Crystal & Symmetry & Case & Theory & Remark & Result \\
\hline
AgLu2AsSe2 & I-4m2 & - & optB88-vdW & - & conduction-band effective mass 0.93 mₑ \\
cubic NbCoNiAl & F$\bar{4}$3m, no. 216 & uniaxial strain ε = +1% along [111] & PBEsol & without LO-TO splitting & highest optical phonon frequency at Γ 318 cm^-1 \\
tetragonal germanium(IV) oxide & I$\bar{4}$2d, no. 122 & - & r2SCAN & doubtful: two programs disagree under PBEsol & a 5.054 Å \\
Cu3Si2 & R-3m & - & optB88-vdW & doubtful: it includes the strain energy of another functional's geometry & formation energy per atom 0.2 eV atom⁻¹ \\
rhombohedral magnesium carbodiimide & R$\bar{3}$m, no. 166 & (0001) plane strained biaxially by +0.75% & HSE06+BSE & - & E$_b$ (lowest direct exciton) 1.350 eV; n(589 nm) with excitonic effects 1.922 \\
Y4SbS3 & I4/mmm & - & PBEsol & doubtful: the average over energy may be far from the value at the Fermi level itself, and can even change the other way & near-Fermi-level density of states (DOS, window half-width ≈ 0.2 eV) 0.429 states/eV per atom \\
tetragonal Hf$_2$NbAl & P4/mmm, no. 123 & same cell size and shape as Hf$_2$ZrAl & rev-vdW-DF2 & - & near-Fermi-level density of states (DOS, window half-width ≈ 0.2 eV) 1.013 states/eV per atom; mean magnitude of the group velocity on the Fermi surface 3.118 10⁵ m/s \\
tetragonal hafnium(IV) silicate & I4$_1$/amd, no. 141 & - & B3PW91 & - & calculated lowest direct bandgap 7.844 eV \\
RbIrSe2 & R3m & - & TM & - & conduction-band effective mass 0.34 mₑ \\
tetragonal Co$_4$Al$_3$Ge & P4/mmm, no. 123 & - & PBEsol & - & near-Fermi-level density of states (DOS, window half-width ≈ 0.2 eV) 0.526 states/eV per atom; spin polarisation near the Fermi level 32.20 %; maximum atom-resolved spin moment 0.537 μ_B \\
triclinic Ag$_2$TaPO$_6$ & P$\bar{1}$, no. 2 & - & r2SCAN & - & density ρ 6.383 g/cm3; average nearest-neighbor distance ⟨d$_{NN}$⟩ 1.768 Å; a 6.441 Å; unit-cell edge length b 6.496 Å; cell length c 7.200 Å; mean separation ⟨d⟩ between phosphorus and its 4 closest neighbors 1.538 Å \\
orthorhombic Fe$_3$Ga & Immm, no. 71 & - & SCAN & - & net magnetic moment μ 1.9 μ_B/atom \\
Ta2Nb2Ru & I4/mmm & - & r2SCAN & - & calculated energy band gap 0.0 eV \\
tetragonal Na$_4$OCl$_2$ & I4/mmm, no. 139 & - & N12 & doubtful & hole eff. mass (directional harmonic avg.) 2.961 mₑ \\
Sr4Sc4In3Ga & I4mm & +2% uniaxial strain along [110], other dimensions held & optPBE-vdW & - & near-Fermi-level density of states (DOS, window half-width ≈ 0.4 eV) 0.811 states/eV per atom; energy relative to the unstrained structure 1.889 meV atom⁻¹; σ (uniaxial, tension positive) 1.168 GPa \\
tetragonal Zr$_3$Ni$_2$Ga & P4/mmm, no. 123 & - & r2SCAN & - & formation energy per atom -0.4 eV atom⁻¹ \\
Al4GaSb4As & Imm2 & - & vdW-DF-cx & - & hole eff. mass (directional harmonic avg.) 0.154 mₑ \\
cubic NbVMo$_2$ & F$\bar{4}$3m, no. 216 & - & HSE06 & - & atomic volume 15 Å³ per atom \\
hexagonal LuHAt$_2$ & P6$_3$/mmc, no. 194 & at p = 1 GPa & HSE06+D3 & without LO-TO splitting & highest optical phonon frequency at Γ 878 cm^-1 \\
trigonal CV$_2$ & P$\bar{3}$m1, no. 164 & uniaxial strain ε = +1.2% along [11$\bar{2}$0] & LDA & doubtful: the cells may differ in a second way, such as a distortion that only some of them made, so their differences needn't come from the stated change & minimum optical phonon frequency ω$_{min}$ at the Γ point (imaginary modes negative) 255.4 cm^-1 \\
BaIr & R-3m & - & HSE06 & - & atomic volume 38 Å³ per atom \\
tetragonal CsKSe & P4$_2$/mmc, no. 131 & - & HSE06 & - & conduction-band effective mass 0.35 mₑ \\
Li2AgPSe3S & Cm & - & PBEsol & - & atomic volume 22 Å³ per atom \\
monoclinic Na$_2$AuCoO$_4$ & Cm, no. 8 & (100) plane strained biaxially by -0.75% & PBEsol & doubtful: it relaxed to a cell whose proportions differ from the given one's by over 8% & atomic volume 14 Å³ per atom \\